{"formula": "TaVS5", "sg": "I4mm, No. 107", "xc": "DFT (PBE)", "energy of formation [eV per atom]": -0.44}
{"formula": "Sr2HfTiO6", "sg": "Amm2, No. 38", "xc": "r2SCAN meta-GGA", "remark": "doubtful: it includes the strain energy of another functional's geometry", "energy of formation [eV per atom]": -3.59}
{"formula": "NbSi3C4", "sg": "P-4m2, No. 115", "xc": "MACE-MPA-0 (machine-learned potential)", "energy of formation [eV per atom]": -0.07}
{"formula": "Fe2PtPdNi8", "sg": "P2/m, No. 10", "xc": "PET-OMat-S (machine-learned potential)", "energy of formation [eV per atom]": -0.06}